{"formula": "InGa6Sb7", "sg": "P1", "case": "neutral Sb vacancy (site 5 of 7), 28-atom cell", "xc": "DFT-r2SCAN", "remark": "doubtful: a label or description may not fit the structure that was computed", "mean radial shift ⟨Δr⟩ of the defect's first neighbours (negative if inward) [Å]": -0.806}
{"formula": "RuPt", "sg": "R-3m, rhombohedral", "case": "neutral vacant platinum site, 32-atom host supercell", "xc": "DFT-r2SCAN", "mean radial shift ⟨Δr⟩ of the defect's first neighbours (negative if inward) [Å]": -0.058, "largest displacement of a host atom [Å]": 0.096}
{"formula": "Pb7SSe4Te2", "sg": "C2/m", "case": "neutral Te vacancy, 42-atom cell", "xc": "DFT-r2SCAN", "mean radial shift ⟨Δr⟩ of the defect's first neighbours (negative if inward) [Å]": -0.167, "largest displacement of a host atom [Å]": 0.415}
{"formula": "HfSn2GeO8", "sg": "P-4m2, tetragonal", "case": "neutral vacant oxygen site (next to 1 Hf and 2 Sn), 24-atom host supercell", "xc": "DFT-HSE06", "mean radial shift ⟨Δr⟩ of the defect's first neighbours (negative if inward) [Å]": 0.037, "largest displacement of a host atom [Å]": 0.447}
{"formula": "Nb5Te", "sg": "Cmmm, orthorhombic", "case": "neutral vacant niobium site (site 3 of 3), 24-atom host supercell", "xc": "DFT-r2SCAN", "mean radial shift ⟨Δr⟩ of the defect's first neighbours (negative if inward) [Å]": -0.025, "largest displacement of a host atom [Å]": 0.090}
{"formula": "RbCdInCl6", "sg": "P312", "case": "neutral Cl vacancy, 27-atom cell", "xc": "DFT-HSE06", "mean radial shift ⟨Δr⟩ of the defect's first neighbours (negative if inward) [Å]": 0.221, "largest displacement of a host atom [Å]": 0.463}
{"formula": "Sn3Ge3STe5", "sg": "P1, triclinic", "case": "neutral vacant tin site (next to 6 Te), 24-atom host supercell", "xc": "DFT-PBEsol", "mean radial shift ⟨Δr⟩ of the defect's first neighbours (negative if inward) [Å]": -0.087, "largest displacement of a host atom [Å]": 0.408}
{"formula": "Ge2Si13C", "sg": "Cm, monoclinic", "case": "neutral vacant silicon site (site 6 of 13), 32-atom host supercell", "xc": "DFT-PBEsol", "mean radial shift ⟨Δr⟩ of the defect's first neighbours (negative if inward) [Å]": -0.317, "largest displacement of a host atom [Å]": 0.828}